Simulation summary

According to DFT-PBEsol, thortveitite-type Zn2V2O7 ((001) biaxial strain, ε_∥ = -4.5%, ε_⊥ = 0) (remark: doubtful: it relaxed to a cell whose proportions differ from the given one's by over 8%) has an effective mass of electrons of 1.30 m0.

According to rVV10, C10H8Br2F2N2Pt (space group No. 2) (pressure: 0.5 GPa) has an effective mass of electrons of 1.54 m0.

At the optPBE-vdW level, Cu2HgSiS2TeSe (space group No. 1) (-4.5% (001) biaxial strain) shows an effective mass of electrons of 0.11 m0.

According to r2SCAN+rVV10, Na2Li2MgZnTe4 (space group No. 8) (uniaxial strain ∥ [010]: +2.4%) has an effective mass of electrons of 0.20 m0.

According to HSE06+D3, C2H6N10O2 (space group No. 2) (pressure: 1.5 GPa) (remark: doubtful: two programs disagree under rVV10) has an effective mass of electrons of 3.20 m0.

According to r2SCAN+SOC, BaSrHfS4 (space group No. 65) ((001) biaxial strain, ε_∥ = +1%, ε_⊥ = 0) (remark: doubtful) has an effective mass of electrons of 0.28 m0.

At the DFT-r2SCAN level, Al2Ti2O7 (space group No. 15) shows an effective mass of electrons of 2.63 m0.

At the DFT (LDA) level, SnSi5C6 (space group No. 146) shows an effective mass of electrons of 0.38 m0.

According to rVV10, C6H8N10O10 (space group No. 2) (+0.5% (001) biaxial strain) (remark: doubtful: the cell may not be fully relaxed) has an effective mass of electrons of 3.91 m0.

According to GFN1-xTB (tight binding), ordered W0.75Mo0.25S2 (space group No. 44) (pressure: 4 GPa) (remark: doubtful) has an effective mass of electrons of 0.99 m0.

At the DFT-PBEsol level, WAlO4 (space group No. 12) (+1% (100) biaxial strain) (remark: doubtful) shows an effective mass of electrons of 3.54 m0.

At the DFT-PBEsol level, ordered In0.4Al0.6N (space group No. 12) (+2% (001) biaxial strain) shows an effective mass of electrons of 0.31 m0.

According to rVV10, C2H7N3Se2 (space group P-1) has an effective mass of electrons of 1.54 m0.

According to DFT-r2SCAN, Bi2TaSbO8 (space group No. 13) has an effective mass of electrons of 1.13 m0.

According to AK13, Mg2Cd2ZnS5 (space group No. 44) has an effective mass of electrons of 0.37 m0.

According to DFT-r2SCAN, MgZn5S4Se2 (space group No. 156) (pressure: 1 GPa) has an effective mass of electrons of 0.19 m0.

According to DFT-r2SCAN, SrSn3Ti4O12 (space group No. 38) (pressure: 16 GPa) (remark: doubtful) has an effective mass of electrons of 0.90 m0.

At the r2SCAN+D3(BJ) level, C9H9NO2 (space group No. 2) (+1.2% (001) biaxial strain) (remark: doubtful) shows an effective mass of electrons of 1.51 m0.

At the DFT (LDA) level, C31H19N3 (space group No. 9) (pressure: 1.5 GPa) shows an effective mass of electrons of 4.72 m0.

According to SCAN, Ag3P11 (space group Cm) (-4.5% biaxial strain in the (001) plane, other dimensions held) has an effective mass of electrons of 0.43 m0.

According to DFT-HSE06, RbBaHgBi (space group No. 216) has an effective mass of electrons of 0.19 m0.

At the DFT (LDA) level, Li2InScSSe3 (space group No. 1) (lattice parameters set to Li2InAlSSe3 values) shows an effective mass of electrons of 0.81 m0.

According to DFT-r2SCAN, NaAu3HfTe4 (space group No. 215) has an effective mass of electrons of 0.14 m0.

At the DFT-PBEsol level, ZnSc4As4S (space group No. 160) (uniaxial strain ∥ [11-20]: -1.5%) (remark: doubtful) shows an effective mass of electrons of 2.83 m0.

According to DFT-r2SCAN, Rb2MoOCl5 (space group I4mm) (-1% biaxial strain in the (110) plane) (remark: doubtful) has an effective mass of electrons of 2.04 m0.

According to DFT-PBEsol, SrPb2SnTe4 (space group No. 123) (shear strain of +2.25% between the [110] and [001] directions) has an effective mass of electrons of 0.13 m0.

At the DFT-HSE06 level, Mg2HgZnTe4 (space group Cm) shows an effective mass of electrons of 0.14 m0.

At the r2SCAN+D4 level, C2Cl4N3P (space group Cmcm) (at 1.5 GPa) shows an effective mass of electrons of 3.26 m0.

According to DFT-HSE06, Rb2AgRhF6 (space group No. 225) has an effective mass of electrons of 0.87 m0.

According to DFT-PBEsol, MgCdCoAs2O8 (space group No. 1) (+1.6% (001) biaxial strain) (remark: doubtful) has an effective mass of electrons of 7.29 m0.

At the GLLB-SC level, Ga2SeTe2 (space group Imm2) (+2.25% uniaxial strain along [100]) shows an effective mass of electrons of 0.16 m0.

At the rVV10 level, CaB2S4 (space group No. 87) shows an effective mass of electrons of 0.57 m0.